{"compound": "clean (110) surface of tungsten in comparison with amorphous Ta2O5 bearing 4.7 OH per square nanometer", "system": "initial uptake of tetrakis(dimethylamido)hafnium after the inhibitor aniline (100 Pa; a full layer wherever it stays), precursor pressure of 10 Pa", "method": "transition-state theory on rev-vdW-DF2//r2SCAN+rVV10 (no better than guessing on published processes)", "remark": "this method missed its lab check on sticking probabilities; first steps on ideal surfaces, not a film's selectivity; one patch of a glass that a learned potential made; the slab has a lower form; this approach missed its lab check on selectivity; uptake on Ta2O5 is rough; uptake on W(110) is rough", "log10 of the uptake rate on W(110) over that on Ta2O5 (150 °C)": 19.2, "log10 of the uptake rate on W(110) over that on Ta2O5 (250 °C)": 15.5, "log10 of the uptake rate on W(110) over that on Ta2O5 (350 °C)": 13.1}